DFT results

Compound  Symmetry  System  Functional  Result
IrCuAl2  P63mc  -  GGA-PBEsol  mean atomic volume 14.4 Å³ per atom
K2AuF4  C2/m  started as C2/m  GGA-PBEsol  E_f -1.88 eV atom⁻¹